First-principles data

With PW91, we obtain for LAO (LaAlO3) (I4/mcm, no. 140) (+4.5% shear strain between [110] and [001]) an average electron effective mass of 0.67 m₀.
With bond-order (force field), we obtain for ordered CdSe0.5Te0.5 (P3m1, no. 156) (remark: without LO-TO splitting) a highest phonon wavenumber at q = 0 (without LO–TO splitting) of 215 1/cm.
Calculations on FeB (Pnma) (spins ferromagnetic) with GGA-PBEsol yield a magnetization M of 0.55 μ_B/atom. In experiments on FeB (Pnma), the saturation moment per atom is 0.56 μB (extrapolated to 0 K).
Calculations on hafnium tetrachloride (HfCl4) (P2/c, no. 13) (+0.75% biaxial strain in the (001) plane) with PBE0@PBE yield a calculated electronic band gap of 6.22 eV.